Computed values

compound, system, method, remark, segregation energy from the same defect in bulk Al3Sc (negative if bound) [eV]
diffusion of the interstitial C along the coincidence interface of Al3Sc(111) with Si-terminated 3C-SiC(111), "4:13 coincidence cell, rotation angle 13.9°, SiC strained by 4.1% and 4.1%", r²SCAN, this method missed its lab check; an idealized interface, -0.77
diffusion of the pair of substitutional Cl and a vacancy on Al sites along the Σ5 (310)[001] symmetric tilt grain boundary in L12 Al3Sc, -, r²SCAN, not checked against measurements, -2.47